First-principles data

* HfPtSSe3 (space group P3m1), at 1.5 GPa: rVV10 volume 22.7 Å³/atom